| Formula | Case | Functional | Remark | Mean F-Hf ICOHP (added F bonded to 2 Hf) [eV] | Mean F-Hf bond order ICOBI (added F bonded to 2 Hf) |
|---|---|---|---|---|---|
| bare m-HfO2(001) in a rearranged geometry after 1:2 exchange of oxygen for fluorine at 11.4 O sites/nm² | 1.05 nm² slab cell | r2SCAN+rVV10 | a rebuilt layer, which a real surface needn't reach; from a provisional projection | -4.15 | 0.41 |